DFT results

[HSE06] ordered Hf₀.₅Zr₀.₅O₂ (Pc), F_O-V_O pair, chemically ordered alloy: spin magnetic moment in the +3 charge state = 0 μ_B, spin magnetic moment in the +2 charge state = 1 μ_B, spin magnetic moment in the +1 charge state = 0 μ_B, spin magnetic moment in the 0 charge state = 1 μ_B, spin magnetic moment in the -3 charge state = 0 μ_B